DFT results

At the rev-vdW-DF2 level, the band of the bend of SiH bonded to Ge and two Si (mixed with the bend of SiH bonded to three Si; 2 modes per cell) beside the reacting site before the step SiH2Cl2(g) → SiH2Cl* + Cl* (at two bonded surface atoms (bare Si and bare Ge)) on otherwise hydrogen-terminated Si(110) surface (cell area 1.3 nm²) shows a harmonic wavenumber (intensity-weighted mean) of 591 cm-1.

According to DFT-HSE06, Ir on Hf's site in HfO2 (Pca21) has a distance from the Ir atom to its nearest neighbour, O (charge -5) of 2.03 Å and a displacement of the Ir atom from the lattice site (charge -5) of 1.29 Å.

At the r2SCAN+rVV10 level, strontium-doped Hf0.5Zr0.5O2 in the polar Pca2_1 phase, Sr on 6.25% of cation sites with compensating V_O on 3.12% of O sites ((001) film, biaxial strain ε = 0%, one Hf15Zr15Sr2O62 quasirandom cell, lowest-lying unconstrained +P to −P path found, 32 f.u.) (remark: not checked against measurements) shows a switching barrier of 24.8 meV per formula unit.

According to r2SCAN+rVV10, a single Ti adatom on Zr(0001) (remark: this method missed its lab check on barriers; the slab's magnetism may be an artefact) has a hopping diffusion barrier in the easiest direction of 0.045 eV.

According to HSE06 on r2SCAN geometries, an O atom (bonded to 2 In, 1 Ga and 1 Zn; 2.54 Å from the defect) at an O vacancy holding one H (charge +1; as H on metal; the missing O was bonded to 3 In and 1 Ga; nearest metals Ga at 1.7 Å, In at 2.4 Å, In at 2.4 Å, In at 2.8 Å and Zn at 3.5 Å) in In-Ga-Zn oxide (amorphous, 5:1:6 metal atomic ratio) (remark: such values missed their lab check; a learned potential made the glass) has a quadrupole coupling C_Q of ¹⁷O of 3.11 MHz.

At the PBE0-D3(BJ)//ωB97X-D3(BJ) level, the pre-reactive complex in the gas-phase reaction of AlH(CH3)2 with (CH3)3CNH2 forming Al((CH3)3CNH)(CH3)2 and H2 (calculated as a singlet) (remark: not checked against measurements) shows an enthalpy at 298 K relative to the separated reactants of -119.0 kJ/mol.

According to DFT-r2SCAN, an additional germanium atom in the amorphous AlN matrix (net charge +2, mean of per-cell minimum-energy sites) (remark: a learned potential made the glass) has a Bader charge of Ge of 0.84 e and a net spin moment of 0.0 μB.

According to DFT-r2SCAN, an O atom (bonded to 4 In; 3.75 Å from the defect) at an O vacancy with one H 3.4 Å away (charge -1; as H on metal; the missing O was bonded to 3 In and 1 Zn; the metals nearest to the vacant site are In at 1.7 Å, In at 2.0 Å, In at 2.4 Å, In at 2.5 Å and Zn at 3.7 Å) in amorphous In-Zn mixed oxide with a molar In-to-Zn ratio of 5:1 (remark: such values missed their lab check; a learned potential made the glass; the structure isn't a minimum in HSE06; it may ionize in a larger cell; metals trap two of the electrons, and in HSE06 such forms are almost never as stable as charge +1) has a quadrupole coupling C_Q of ¹⁷O of 2.36 MHz and a field-gradient asymmetry η of 0.74.